Simulation summary

Within r2SCAN+rVV10, (cyclopentadienyl)indium adsorbed on non-crystalline Al2O3 with 7.2 surface OH groups per square nanometer (1.11 nm² supercell) (remark: one patch of a glass that a learned potential made; the adsorbed molecule has a nearly broken bond; the slab has a lower form) is found to have a shortest carbon–aluminum distance, from the molecule to the surface of 2.10 Å, a shortest indium–oxygen distance, from the molecule to the surface of 2.40 Å, a shortest indium–aluminum distance, from the molecule to the surface of 3.33 Å, a maximum relative elongation of the molecule's In–C bonds on adsorption of 70 % and a Bader charge of the adsorbate of 0.02 e.